First-principles data

Task: estimate the DFT-r2SCAN result for Zn3Rh4As (P4/mmm).
Answer: mean imaginary dielectric constant ε₂ due to interband transitions at wavelengths of 800 to 2500 nm 25

Q: What does r²SCAN+U give for Pt2NiRb2O6 (C2/m)?
A: The formation energy from the elements is -1.19 eV per atom.

Q: What does r²SCAN+rVV10 give for CdPb2O2F2 (C2/m)?
A: The formation energy from the elements is -1.82 eV per atom.

Task: estimate the r²SCAN+U result for Mn2Sn(PO4)3 (R-3c).
Answer: logarithmic derivative of the magnetic moment with respect to volume 0.16 and K 136 GPa

Q: What does DFT-r2SCAN give for Ir3Zr2Hf (Immm)?
A: The bandgap calculated with spin–orbit coupling (SOC) is 0.00 eV.

Q: What does DFT-r2SCAN give for Sc4C2AsS (P-6m2)?
A: The ε′(633 nm) is 8.0 and the imaginary part of the dielectric function at 633 nm is 10.

Q: What does DFT-r2SCAN give for Ca5MgGa4 (P4/mmm)?
A: The interband ε2 at 0.5 eV is 41, the interband ε2 at 0.75 eV is 38, the interband ε2 at 1 eV is 23, the interband ε2 at 1.25 eV is 18, the interband ε2 at 1.5 eV is 17 and the interband ε2 at 2 eV is 8.7.

Q: What does DFT-r2SCAN give for BaRuGe2 (P21/m)?
A: The plasma energy is 2.75 eV, the r.m.s. Fermi speed is 3.55 ×10⁵ m/s, the product of resistivity and mean free path is 25.2 ×10⁻¹⁶ Ω m², the minimum plasma energy ħω_p is 2.34 eV, the maximum plasma frequency is 2.95 eV and the product of bulk resistivity and mean free path (ρ0λ) along the optimal axis is 22.3 ×10⁻¹⁶ Ω m².

Task: estimate the DFT-r2SCAN result for PtAuS2O8 (C2/m).
Answer: formation energy relative to the convex hull 83 meV per atom, atomization energy per atom 4.02 eV per atom, crystal density 5.47 g/cc and formation energy per atom including spin-orbit coupling -0.870 eV per atom

Q: What does DFT-r2SCAN give for ZnPtIr2Mg2Y3 (Amm2)?
A: The Zn NQCC (absolute value) is 5.80 MHz and the highest Zn NQR frequency is 1.74 MHz.

Task: estimate the DFT-r2SCAN result for C4H8ClN5 (P-1).
Answer: r2SCAN band gap without spin-orbit coupling 3.86 eV

Q: What does r²SCAN+rVV10 give for MgCa2Sb2 (P21/c)?
A: The nearest-neighbour bond length d(Mg–Sb) is 2.76 Å and the nearest-neighbour bond length d(Ca–Sb) is 3.14 Å.